DFT (PBEsol) run on S4Se2Sn3, ultrathin sheet (remark: doubtful) finished: electron affinity χ = 5.12 eV
HSEsol run on BiSbSeTe2, ultrathin sheet, +2% in-plane biaxial strain finished: electron affinity χ = 4.84 eV
PBE0@PBE run on WSSe, sheet, +1% uniaxial strain in its plane, at right angles to a shortest lattice vector finished: electron affinity χ = 3.09 eV
hybrid DFT (HSE06) run on MoS2, ultrathin sheet, +3% in-plane biaxial strain finished: electron affinity χ = 4.54 eV
DFT (r2SCAN) run on Sc2Se2Te, ultrathin sheet finished: electron affinity χ = 4.58 eV
DFT (r2SCAN) run on Se2Zr, ultrathin sheet finished: electron affinity χ = 5.11 eV
DFT (PBEsol) run on PbCl2, sheet, -0.5% uniaxial strain along a shortest lattice vector finished: electron affinity χ = 4.29 eV
TPSS run on Bi2Ge2S5, ultrathin sheet finished: electron affinity χ = 5.17 eV